Calculated properties

DFT-r2SCAN run on Cd4SnSe5 (I4/mmm), (110) surface, 11.4 Å film finished: density of states within about 0.2 eV of the Fermi energy = 0.132 states/eV per atom
DFT-PBEsol run on Hf2Ta2WC5 (R-3m), neutral C vacancy (next to 3 Ta and 3 W), 40-atom cell, from the pure elements finished: formation enthalpy = -0.40 eV
DFT-r2SCAN run on BaOsF6 (R-3m), substitutional lead on the barium site (Pb_{Ba}), 1 in every 4 substituted finished: lattice parameter a = 7.489 Å, length of lattice vector c = 7.169 Å, mean dopant–neighbour distance over the 12 closest atoms = 2.771 Å, change in cell volume per atom = -1.801 %
DFT-PBEsol run on Sc3C2Sb (P6_3/mmc) (remark: doubtful: the average over energy may be far from the value at the Fermi level itself, and can even change the other way) finished: density of states within about 0.4 eV of the Fermi energy = 0.520 states/eV per atom
DFT-HSE06 run on orthorhombic LaTiO3 (Pnma), substitutional bismuth on the titanium site (Bi_{Ti}), 1 in every 8 substituted (remark: doubtful: it includes the strain energy of another functional's geometry) finished: energy of substitution = 6.98 eV
DFT-PBEsol run on TlCdInBr6 (P312), (11-20) facet, 14.0-Å-thick slab finished: theoretical E_gap = 2.57 eV
DFT-r2SCAN run on U3Si2C2 (I4/mmm) finished: density of states within about 0.4 eV of the Fermi energy = 1.210 states/eV per atom, degree of spin polarisation around EF = 62.02 %, maximum local spin moment = 1.870 μ_B
LDA (VWN) run on Ta3V3SiGe2 (P-62m) finished: net spin moment = 0.21 μ_B/atom
r2SCAN+SOC run on La2AgBi (P4/mmm) finished: density of states within about 0.4 eV of the Fermi energy = 0.849 states/eV per atom
r2SCAN+rVV10 run on Li4PtO4 (I4/m) (remark: doubtful: a missing or small moment may come from starting with too little spin, or none) finished: density of states within about 0.4 eV of the Fermi energy = 0.630 states/eV per atom
SevenNet-l3i5 (machine-learned potential) run on Fe3Ge (Pm-3n), neutral vacant iron site (Va_{Fe}), germanium-rich, 32 atoms/cell finished: formation enthalpy = 0.60 eV
DFT-r2SCAN run on HfRhSn (P-62c), neutral antisite tin on the rhodium sublattice (Sn_{Rh}) (9-fold site), 36-atom host supercell finished: mean outward displacement of first-shell atoms from the defect site = 0.139 Å, maximum host-atom displacement = 0.196 Å